Simulation summary

1. Si(001)-(2×1):H surface with SB steps of the nonrebonded type, bare only at the reaction site, reaction SiCl3* + H* → SiCl2* + HCl(g) (elimination from an adsorbed fragment; the group's Cl leaves with the other site's H) at two neighbouring atoms of a step's edge (Si-SiCl3 and Si-H), 4.73 nm² cell: transition-state theory on rev-vdW-DF2//r2SCAN+rVV10 (remark: not checked against measurements; a lower path may exist) common logarithm of the reaction rate constant over the barrier (s⁻¹) at T = 400 °C -7.5, common logarithm of the reaction rate constant over the barrier (s⁻¹) at T = 600 °C -2.5, common logarithm of the reaction rate constant over the barrier (s⁻¹) at T = 800 °C 0.6, common logarithm of the reaction rate constant over the barrier (s⁻¹) at T = 1000 °C 2.8
2. alpha-aluminium oxide (R-3c), Pt-for-Al substitution (Pt_Al), charge 0, spin 1/2, about C1 symmetry, nucleus: O with 3 Al at 1.84 to 1.99 Å and 1 Pt at 2.00 Å, 2.0 Å from the atom with the most spin, mean of 2 alike: r2SCAN on HSE06 geometries (remark: in a test radical the isotropic part was over 25% off the all-electron value) ¹⁷O hyperfine coupling (Axx + Ayy + Azz)/3 -11.3 MHz, ¹⁷O anisotropic HFCC A_aniso (A∥ = A_iso + 2A_aniso) -2.97 MHz
3. InN (10-10) surface, otherwise clean, reaction Al(CH3)2* + H* → AlCH3* + CH4(g) (elimination from an adsorbed fragment; the group's CH3 leaves with the other site's H) at two bonded surface atoms (In-H and N-Al(CH3)2), 1.61 nm² cell: r2SCAN+rVV10 (remark: the surface rearranged as it relaxed) R(C-H) in the transition-state geometry, new bond 1.51 Å, transition-state interatomic distance of the Al–C bond broken in the reaction 2.14 Å, transition-state interatomic distance of the In–H bond broken in the reaction 1.96 Å, lower bound on the imaginary mode frequency at the first-order saddle point 1188 cm⁻¹
4. OH-terminated α-cristobalite SiO2(101) with 4.9 single Si-OH groups per nm², band of the Si-O stretch of OH bonded to Hf and Si (one mode per cell) at the reacting site after the step O-Hf(NEtMe)(OH)2* + H2O → O-Hf(OH)3* + HNEtMe (earlier: Hf(NEtMe)4 binds at O-H and loses NEtMe as HNEtMe, then H2O replaces the grafted group's NEtMe with OH, releasing HNEtMe (twice)), 1.6 nm² cell: DFT (PBEsol) (remark: not checked against measurements; the product may have lower forms) infrared intensity I⊥ (per cell, field perpendicular to the surface plane) 34 km/mol
5. amorphous HfO2 with 6.7 OH groups/nm², Br atom (bonded to Si; accepting an H bond from O; one of 3 alike) of intact adsorbed SiBr4, coverage 0.84 per nm²: r2SCAN ΔSCF on r2SCAN+rVV10 geometries (remark: not checked against measurements; one small patch, and a learned potential made the glass; at best metastable, as a reacted form is lower) Br 3d5/2 core-electron binding energy shift (ΔCEBE) relative to Br bound to Si in an isolated SiBr4 molecule -3.54 eV, initial-state contribution to the Br 3d5/2 core-level shift relative to Br bonded to Si in gas-phase SiBr4 -2.29 eV, Br 3d5/2 core-level shift minus its initial-state part, relative to Br bonded to Si in gas-phase SiBr4 -1.25 eV
6. δ-phase ZnCl2(100), reaction Zn(OH)* + Cl* → Zn vacancy + ZnCl(OH)(g) at a top Zn atom (originally bonded to 4 Cl), 1.82 nm² cell: rev-vdW-DF2//r2SCAN+rVV10 (remark: not checked against measurements) E_des(etch product) 2.71 eV
7. reaction Ni(PF3)4* → Ni(PF3)3* + PF3* on Ni/Si-terminated NiSi(111) precovered with 3.9 CH3 per nm², 1.54 nm² cell: harmonic transition-state theory on rev-vdW-DF2 (remark: this method missed its lab check on clean surfaces' barriers; the barrier may be too high, as the path starts above the reactants' lowest state; may be too fast, as any rise to the separated fragments isn't counted) log10 of the rate constant of the forward reaction in s⁻¹ at 200 °C -2.8, log10 of the rate constant of the forward reaction in s⁻¹ at 300 °C -0.3, log10 of the rate constant of the forward reaction in s⁻¹ at 400 °C 1.5, log10 of the reactive sticking coefficient at 300 °C, neglecting site blocking by the layer -13.5
8. orthorhombic Hf0.5Zr0.5O2(100)/amorphous SiO2 stack, Si atom (bonded to 4 O at 1.58 to 1.70 Å; 4.7 Å from the defect's centre; 1.0 Å into the amorphous SiO2 from the interface) at an O vacancy with added 2 H (charge +4; 0.4 Å into the amorphous SiO2 from the interface) in a stack: hybrid DFT (HSE06) (remark: one small model of the interface; the alloy is an ordered stand-in; the passivant doesn't stay bonded at the defect) q_IAO(Si) in the ground state 1.77 e
9. As_2O≡Ga• defect near the interface of Al2O3 on cation-ended In0.5Ga0.5As(001), 0.5 Å into the In0.5Ga0.5As from interface 2, the lower cation-terminated (001) face of In0.5Ga0.5As against Al2O3, total charge 0, reaction: Ga-H + HCl → Ga-Cl + H2: RPBE (remark: one path at one site in one model; not checked against measurements) asymptotic reaction energy (separated reactants to separated products) -0.59 eV
10. cubic diamond (carbon), pair made of a B substitutional and a S substitutional (B_C–S_C), charge -1, atom: B with 3 C at 1.55 to 1.57 Å and 1 S at 1.75 Å, part of the defect: HSE06 ΔSCF on r2SCAN geometries (remark: such values missed their lab check, which had only other elements; one k-point can split like atoms by about 0.3 eV) B 1s core-level shift with respect to B_C in the -1 charge state 0.76 eV
11. interstitial fluorine in an a-ZrO2 stack contacted on both sides by TiN(001) electrodes, with an O excess of 5.2 nm⁻², 2.4 Å from the electrode's outer plane at interface 1, 8.6×10¹³ per cm²: hybrid DFT (HSE06) (remark: one site in one model; only metastable here; includes a wider rearrangement of the stack; not checked against measurements) E^f at EF of the metal electrode, vs. F2 molecules -1.87 eV
12. zinc-blende GaP (F-43m), vacancy of Ga next to interstitial H, charge -1, spin 1/2, about Cs symmetry, nucleus: P with 4 Ga at 2.36 to 2.38 Å, 3.82 Å from the atom with the most spin, mean of 2 alike: hybrid DFT (HSE06) (remark: the isotropic part lacks core polarization) ³¹P A-tensor principal component of least magnitude 23.6 MHz, intermediate-magnitude principal value of the ³¹P hyperfine tensor 24.5 MHz, ³¹P principal hyperfine coupling constant (largest in magnitude) 77.2 MHz
13. [Ba(C2H6O7P2)(H2O)7] = [Ba(C2H5O7P2)(H2O)6]⁻ + H2O + H⁺ in water, ligand, in any protonation state: 1-hydroxyethane-1,1-diphosphonate: LC-ωPBE-D3(BJ)/SMD//B3LYP-D4 with no outer waters and a literature proton hydration energy (remark: the same calculation in ωB97M-V/SMD missed its lab check; the method's mean absolute error on like measurements is 4.1 log units) acidity constant pK_a at 25 °C 9.4
14. reaction Ir(Me-amd)(CO)2* → Ir(CO)2* + Me-amd* on Ir(111) precovered with 7.4 O per nm², 1.61 nm² cell, Me-amd: N,N'-dimethylacetamidinate: rev-vdW-DF2 (remark: DFT didn't follow the whole path) r(Ir···N) of the scissile bond in the transition structure 2.15 Å, magnitude of the imaginary vibrational wavenumber at the saddle point, slab kept rigid 96 cm⁻¹, Bader charge on the adsorbate in the transition state (net) 0.18 e, zero-point energy correction to the forward activation energy -0.02 eV
15. amorphous InGaZnO_x (In/Ga/Zn molar ratio 1/4/1), Ga atom (neighbours O at 1.87, 1.88 and 1.90 Å; H at 1.59 Å; nearest metal In at 2.97 Å; 1.54 Å from the defect) at an O vacancy holding one H (charge -1; as H on metal; the missing O was bonded to 3 Ga; nearest metals Ga at 1.5 Å, Ga at 2.1 Å, Ga at 2.4 Å, Ga at 3.7 Å and Ga at 3.8 Å): r2SCAN ΔSCF (remark: not checked against measurements; a learned potential made the glass; metals trap two of the electrons, and in HSE06 such forms are almost never as stable as charge +1; without the cell's charged background, about 0.2 eV higher per unit of positive charge) core-electron binding energy shift ΔCEBE of Ga 2p from the Ga mean in the defect-free film -0.24 eV
16. half-monolayer (2×1)-O structure on W(110), with O in threefold-coordinated hollows, after adsorbing Cl at an areal density of 10.6 × 10¹⁴ cm⁻², reaction HCl(g) → Cl(surface) + 1/2 H2(g), 1.13 nm² cell: r2SCAN+rVV10 (remark: this method missed its lab check; a rebuilt layer, which a real surface needn't reach) mean ΔE_rxn from zero up to this coverage -0.80 eV
17. aluminium nitride (AlN), pair made of an Y-for-Al substitution and H at an interstitial site (Y_Al–H_i), charge +1, Cs symmetry, atom: the defect's H, with 1 N as neighbours: DFT (r2SCAN) d(H···N) to the closest acceptor that N–H points towards 2.11 Å, N···N separation in the N–H···N contact with the nearest acceptor that the bond faces 2.79 Å, donor–hydrogen–acceptor angle for N–H and the nearest acceptor it faces (N) 122 deg
18. Pt(CH3)2(CO) + HI → PtH(CH3)2I(CO) (gas phase, oxidative addition): CCSD(T)//ωB97X-D3(BJ) (remark: the same calculation in ωB97M-V missed its lab check on transition metals' reaction enthalpies; a species has a lower, rearranged form) heat of reaction ΔH at 298 K -89.0 kJ mol⁻¹
19. Hf substituting for Ta in amorphous Ta50N32O18, mean over sites: RPBE on r2SCAN geometries (remark: not checked against measurements; a learned potential made the glass) substitutional defect formation energy (bulk Hf and bulk Ta reservoirs) -0.61 eV
20. the reaction SiH2F2* → SiH2F* + F* on Si-terminated ZrSi2(021) (axes c < a < b): optB88-vdW//rev-vdW-DF2 (remark: the same calculation in rev-vdW-DF2 missed its lab check; DFT didn't follow the whole path) forward activation barrier from the adsorbed reactant 0.36 eV, transition-state energy referenced to the vapor-phase reactant 0.00 eV
21. Al vacancy near the Si3N4/polar-Al0.25Ga0.75N interfaces, 5.8 Å into the Al0.25Ga0.75N from interface 1, the metal face, (0001), of Al0.25Ga0.75N against Si3N4, at a site bonded to 4 N: hybrid DFT (HSE06) (remark: one site in one model) spin-only total magnetic moment of the supercell, charge state -1 2 Bohr magnetons, minimum N–N distance across the vacancy (q = -1) 3.45 Å, Hirshfeld spin on the main spin-bearing atom, N, q = -1 0.74 Bohr magnetons
22. ZnSe (F-43m) with Cl replacing 3.12% of the Se atoms (6.9×10²⁰ cm⁻³), periodic array of neutral dopants, at the undoped r2SCAN lattice, no spin-orbit coupling: LAK on r2SCAN geometries (remark: not checked against measurements) number of conduction-band electrons per donor 1
23. silicon substituting for tin in a free-standing black-phosphorus-like puckered SnSe monolayer: rev-vdW-DF2 (remark: a lower bound, as the guest's own compounds aren't counted; not checked against measurements) neutral dopant formation energy in Sn-rich conditions with diamond-structure Si as the dopant reference 1.01 eV, neutral dopant formation energy in Se-rich conditions with diamond-structure Si as the dopant reference 0.33 eV
24. Al(N(CH3)2)2(EtCp)* → Al(N(CH3)2)2* + EtCp* on the Al-terminated (100) surface of RuAl: RPBE//rev-vdW-DF2 (remark: an adsorbate's ring lies on the surface, and has nearly left its metal) forward activation barrier from the adsorbed reactant 0.35 eV
25. amorphous InGaZnO4 with 6.9 OH/nm², band of the bend of OH bonded to Ga and In (the highest in wavenumber of 3 such; one mode per cell) at the reacting site before the step O-H* + O-SiH2(NEt2)* → (O)2SiH2* + HNEt2 (earlier: SiH2(NEt2)2 binds at O-H and loses NEt2 as HNEt2), 1.2 nm² cell: DFT (PBEsol) (remark: such values missed their lab check in r2SCAN+rVV10; one small patch, and a learned potential made the glass) harmonic normal-mode frequency 1156 cm⁻¹
26. cubic yttrium(III) oxide, As-for-Y substitution (As_Y), on the 8a site with 6 O neighbours at a mean 2.28 Å: DFT (r2SCAN) (remark: this charge state isn't settled) Bader charge of the As atom in charge state -4 -0.63 e
27. La atom inserted into amorphous W4N, relaxed from the largest voids, mean over sites: DFT (r2SCAN) (remark: a learned potential made the glass) Bader charge of La at its equilibrium site 1.26 e, V_Bader(La) at the energy minimum 18.7 Å³, μ(La) at the equilibrium site 0 Bohr magnetons, distance from La to its nearest neighbor at rest 2.54 Å
28. antipolar Pbca phase of Hf0.75Zr0.25O2 with Sr substituted on 6.25% of the cation sites and 3.12% of the O sites vacant for charge compensation, stress-free, one quasi-random Hf23Zr7Sr2O62 cell: HSE06 on r2SCAN+rVV10 geometries (remark: not checked against measurements) shift of the highest occupied level from its position in the polar Pca2_1 phase, using anion alignment -0.11 eV, conduction-band offset relative to the polar Pca21 phase (anion-aligned) 0.35 eV
29. monoclinic P21/c ZrO2 with 6.25% cation-site Nd doping and 1.56% of O sites vacant for charge compensation, clamped to the polar phase's (001) plane at +2% biaxial strain, in its own lowest orientation, one quasi-random Zr30Nd2O63 cell: HSE06 on r2SCAN+rVV10 geometries (remark: not checked against measurements; 4f levels left out) ΔE_HOMO relative to the polar Pca2_1 film, aligned at the anions 0.07 eV, conduction band minimum relative to that of the polar Pca21 film (aligned at the anions) 0.17 eV
30. SrO-terminated, hydroxylated and reconstructed tetragonal SrTiO3(001) surface with two-Sr-bridging OH and lattice OH, after exchanging 6.6 OH per nm² for Cl, 1.21 nm² cell: r2SCAN+rVV10 (remark: a rebuilt layer, which a real surface needn't reach) mean QTAIM (Bader) atomic charge in the starting surface, surface Ti subsequently bonded to 1 added Cl 2.32 e, mean Bader charge of surface Ti bonded to 1 added Cl, after modification 2.27 e, dbb(Ti–O), mean over intact back bonds, before modification, surface Ti bonded to 1 added Cl 1.946 Å, mean interatomic distance along intact Ti–O back bonds in the modified surface, for surface Ti binding 1 added Cl 1.921 Å
31. TiN (Fm-3m), adsorbed atomic Cu on the (100) surface, unreconstructed, with the step along [010], on the vicinal (501) surface with terraces 10.5 Å wide, one Cu per 8.4 Å of step: DFT (PBEsol) (remark: the same calculation in r2SCAN+rVV10 missed its lab check) step binding energy (most stable step site vs. most stable terrace site, positive if the step is favored) 1.38 eV, change in step energy per unit length on moving Cu from the terrace to the step -164 meV/Å, log₁₀ of the step/terrace Boltzmann population ratio per site at 25 °C (lowest-energy site of each, dilute limit) 23.4, log₁₀ of the step/terrace Boltzmann population ratio per site at 200 °C (lowest-energy site of each, dilute limit) 14.7, log₁₀ of the step/terrace Boltzmann population ratio per site at 400 °C (lowest-energy site of each, dilute limit) 10.3
32. the gas-phase dissociative ionization e⁻ + Pt(CO)3(SMe2) → Pt(CO)2(SMe2)⁺ + CO + 2 e⁻: PBE0-D3(BJ)//ωB97X-D3(BJ) (remark: not checked against measurements) thermochemical threshold at 0 K 8.16 eV